[TM] CsLiCdS₂ (#119): ΔH_f = -1.15 eV/atom
[PET-OMAD-S (machine-learned potential)] NbTi₅C₆ (#164): ΔH_f = -0.89 eV/atom
[LDA] AlGa₃N₄ (#38): ΔH_f = -0.94 eV/atom
[r²SCAN] Hf2WGa3 (R-3m): ΔH_f = -0.37 eV/atom
[PBEsol] CaFe₃ZnAl (#10): ΔH_f = -0.05 eV/atom
[HSE06] TaIrCo4 (F-43m): ΔH_f = -0.27 eV/atom
[r2SCAN+D3(BJ)] cubic double perovskite strontium magnesium molybdate: ΔH_f = -2.95 eV/atom
[rev-vdW-DF2] Al₄P₃Sb (#121) (remark: doubtful: it includes the strain energy of another functional's geometry): ΔH_f = -0.50 eV/atom
[HSE06] ScY₂AlO₆ (#12): ΔH_f = -3.54 eV/atom
[SCAN+rVV10] ScPtCuZn (#216): ΔH_f = -0.73 eV/atom
[LAK] Sc₂Cu₃RhSi₄ (#21) (remark: doubtful: it includes the strain energy of another functional's geometry): ΔH_f = -0.56 eV/atom
[LDA] Y₆Cr₂InN₃ (#12) (remark: not the ground state; doubtful: it includes the strain energy of another functional's geometry): ΔH_f = -0.87 eV/atom
[rMS-RPBEl] ZrTiFeAl₃ (#160): ΔH_f = -0.41 eV/atom
[LDA] RuNiPt2 (Fm-3m) (remark: doubtful: it includes the strain energy of another functional's geometry): ΔH_f = 0.30 eV/atom
[vdW-DF3-opt1] Sn₄Ge₃PbSi₂ (#160) (remark: doubtful: it includes the strain energy of another functional's geometry): ΔH_f = 0.18 eV/atom
[OFR2] La2YAlO6 (R-3): ΔH_f = -3.46 eV/atom